compound; space group; method; enthalpy of mixing ΔH_mix with respect to pure P3121 selenium and P3121 tellurium [meV per atom]
Te₂Se; #5; PBE+D3(BJ); -25.83